DFT results

Q: What does r²SCAN give for a regular Ge-Ge bond with added 2 H near the interface of GeO2 on Ge(001) (1.1 Å into the Ge from interface 1) (remark: one site in one model; not checked against measurements)?
A: The binding energy (positive if bound) relative to 2 separate atoms of interstitial H 6.3 Å into the Ge (Fermi level at the VBM of Ge) is 2.32 eV, the binding energy (positive if bound) relative to 2 separate atoms of interstitial H 6.3 Å into the Ge (Fermi level at mid-gap of Ge) is 2.58 eV and the binding energy (positive if bound) relative to 2 separate atoms of interstitial H 6.3 Å into the Ge (Fermi level at the CBM of Ge) is 2.46 eV.